Calculated properties

θ-Al2Cu in I4/mcm by revPBE → density of states within about 0.4 eV of the Fermi level 0.349 states/eV per atom
PbBiK in #74 by r2SCAN meta-GGA (remark: doubtful: the k-mesh, or the interpolation on it, may be too coarse) → density of states within about 0.4 eV of the Fermi level 0.361 states/eV per atom
PtTe in R-3m, neutral Te-on-Pt antisite, 28-atom cell by DFT (PBEsol) → density of states within about 0.4 eV of the Fermi level 0.466 states/eV per atom
SnIn2Ag7Au2 in #38 by DFT (PBE) → density of states within about 0.4 eV of the Fermi level 0.281 states/eV per atom, energy of mixing from Au2Ag7Sn3 and Au2Ag7In3 in the Amm2 structure 1.723 meV/atom
TiSiGe in Fdd2 by r2SCAN meta-GGA → density of states within about 0.4 eV of the Fermi level 0.334 states/eV per atom
Pb2MoHfS4 in #187, neutral hafnium vacancy defect (VHf), 32-atom supercell by DFT (PBE) → density of states within about 0.4 eV of the Fermi level 0.405 states/eV per atom
NbVO4 in #113 by DFT (PBEsol) → density of states within about 0.4 eV of the Fermi level 0.381 states/eV per atom, spin polarisation near the Fermi level 74.65 %, largest spin moment on one atom 1.613 μB
molybdenum mononitride (MoN) in #194, tungsten substituting for molybdenum (WMo) (site 1 of 2), (0001)-oriented, in-plane biaxial strain of -0.8%, 1 of 16 sites doped by r2SCAN meta-GGA → density of states within about 0.4 eV of the Fermi level 0.373 states/eV per atom